Simulation summary

Calculations on a scheelite-type PbMoO4(001) slab with r2SCAN yield a γ_surf of 0.3 J m-2.

Calculations on AlSi6C6NH (P-3m1) with r2SCAN+rVV10 yield a ΔH_f of -0.4 eV per atom.

Calculations on Bi2Ge2O7 (Fd-3m) with r2SCAN yield a volume per atom of 12 Å^3/atom.

With r2SCAN+rVV10, we obtain for BaIr2Sb2 (C2/c) a density ρ of 10.24 g/cm³, an E_compound − E_competing phases of 60 meV atom⁻¹, a cohesive energy of 5.17 eV per atom and an electronic density of states at the Fermi level N(E_F) of 0.38 per eV per atom.